Simulation summary

SevenNet-l3i5 (machine-learned potential) predicts that LuCu6O8 (lutetium copper oxide) (Fm-3m) has a K0 of 140 GPa.

PET-MAD-S 1.6 (machine-learned potential) gives the Ti-Nb-Au compound TiNb6Au (Amm2) an average volume per atom of 17.8 Å³ per atom.